Calculated properties

PdIn5S8 (F-43m, cubic) / r²SCAN / D(EF) 0.34 per eV per atom
Y4PTe2Se (P2/m, monoclinic) / r2SCAN+rVV10 / wavelength of the reflectance dip 420 nm / reflectance at the local minimum of the reflection spectrum 22 %
Sc2ZrIr (Pnma) / r²SCAN / reflectance at a wavelength of 450 nm 43 % / reflectance at a wavelength of 550 nm 50 % / reflectance at a wavelength of 633 nm 54 % / reflectance at a wavelength of 650 nm 54 %
BaCuPuTe3 (Cmcm) / r2SCAN+rVV10 shifted to the HSE06 gap / refractive index n along [100] at λ = 589 nm 3.04 / refractive index for 589 nm light polarised parallel to the b-axis 3.03 / refractive index for 589 nm light polarised parallel to the c-axis 2.81
WMo (Imma, orthorhombic) / r²SCAN / volume-normalized absorption cross section of a small nanosphere in water (400–700 nm) 9.5 μm²/μm³ / volume-normalized absorption cross section of a small nanosphere in water (700–1350 nm) 5.1 μm²/μm³
Na2US3 (C2/m, monoclinic) / r²SCAN / spin polarisation of the current 100 %
RbTl2CuO2 (Pnnm, orthorhombic) / r2SCAN+rVV10 / m*_DOS (electrons) 0.52 m_e / CB effective density of states at 300 K 9.4e+18 cm^-3 / energy difference between the first and second conduction bands 0.57 eV / hole eff. mass 3.6 m_e / hole density-of-states effective mass 5.7 m_e / effective density of states in the valence band at 300 K 3.4e+20 cm^-3
Na3Sc3HfO8 (R-3m, rhombohedral) / r²SCAN / effective mass of electrons in the (001) plane 1.0 m_e / conduction-band effective mass along c 2.1 m_e
ScGe (Cmcm, orthorhombic) / r²SCAN / plasma energy ħω_p 3.45 eV / √⟨v_F²⟩ 4.04 ×10⁵ m/s / ρ0 × λ 18.8 ×10⁻¹⁶ Ω m² / minimum plasma energy ħω_p 2.75 eV / largest intraband plasma frequency 4.24 eV / ρλ product along the best axis 14.2 ×10⁻¹⁶ Ω m²
AuAlCr4S8 (F-43m, cubic) / r²SCAN / m*_DOS (electrons) 0.94 m_e / CB effective density of states at 300 K 2.3e+19 cm^-3 / energy separation to the next conduction band of the same spin 0.19 eV / hole eff. mass 3.0 m_e / hole density-of-states effective mass 7.2 m_e / effective density of states in the valence band at 300 K 4.8e+20 cm^-3
CrFe2Ir (I-4m2, tetragonal) / r²SCAN / L* value 82 / CIE 1976 a* coordinate -1 / CIE b* 0.00 / chroma in the CIE L*a*b* colour space 1
LiBaLaCl6 (P-31c, trigonal) / r2SCAN + SOC / valence-band spin-splitting energy 0.00 meV / linear-in-k valence-band spin-splitting parameter 0.00 eV Å / CB spin splitting 0.00 meV / spin-splitting coefficient α for conduction electrons 0.00 eV Å
ScNi9Zn2 (P4/mmm, tetragonal) / r²SCAN / volume-normalized absorption cross section of a small nanosphere in water (400–700 nm) 17 μm²/μm³ / volume-normalized absorption cross section of a small nanosphere in water (700–1350 nm) 3.6 μm²/μm³
LaCu3Al2 (Cmmm, orthorhombic) / r²SCAN / ε″ (interband, 0.5 eV) 50 / ε″ (interband, 0.75 eV) 39 / ε″ (interband, 1 eV) 25 / ε″ (interband, 1.25 eV) 20 / ε″ (interband, 1.5 eV) 19 / ε″ (interband, 2 eV) 18
VHI4 (C2/c, monoclinic) / r2SCAN+U+rVV10 / atomic volume 37.2 Å³/atom
Na2MnGaS4 (I-4, tetragonal) / r²SCAN / ΔE to next VB (same spin) 0.08 eV
ZrSiP2 (Pm) / r²SCAN / nearest-neighbour bond length d(Si–P) 2.22 Å / nearest-neighbour bond length d(Zr–P) 2.71 Å
MgZr2Ir2 (Immm, orthorhombic) / r²SCAN / L* value 72 / CIE 1976 a* coordinate 5 / CIE b* -4 / chroma in the CIE L*a*b* colour space 6
C15H11I2MnN3 (C2/c, monoclinic) / r2SCAN+rVV10 / formation energy from the elements -0.08 eV atom⁻¹
C12H16Cl2O3S (P-1, triclinic) / r2SCAN+rVV10 / electron effective mass along an axis tilted 11 degrees from [110] 1.8 m_e / electron mass 20° off the a-axis 3.3 m_e / electron effective mass at 13° from the normal to the ab plane 7.1 m_e
Zr3RhIr2Zn3 (P-62m) / r²SCAN / ε″ (interband, 3 eV) 18 / ε″ (interband, 5 eV) 12
CaIr2GaAs (P4/nmm) / r²SCAN / Bader partial charge averaged over Ca sites 1.43 e / Bader partial charge averaged over Ir sites -0.96 e / Bader partial charge averaged over Ga sites 0.52 e / Bader partial charge averaged over As sites -0.03 e
CaCoGa3 (I4mm) / r²SCAN / atomic volume 18.0 Å³/atom
WMnFe (R-3m, rhombohedral) / r²SCAN (remark: metallic, and in good metals electrons carry most of the heat) / bulk-to-shear modulus ratio 1.62 / P-wave velocity VP 5.36 km/s / vt 3.12 km/s / average elastic wave velocity vm 3.46 km/s / characteristic Debye temperature Θ 441 K / κph,min 1.2 W/(m K)